Compound & Case & Theory & Transition-state Bader charge of the reacting O atom [e] & Transition-state Bader charge of the reacting Al atom [e] & Transition-state Bader charge of the reacting B atom [e] & Transition-state Bader charge of the reacting Cl atom [e] \\
\hline
pristine α-Al2O3(0001) & reaction BCl3 → BCl2* + Cl* (dissociative adsorption), surface cell area 1.37 nm² & r2SCAN+rVV10 & -1.71 & 2.56 & 2.18 & -0.75 \\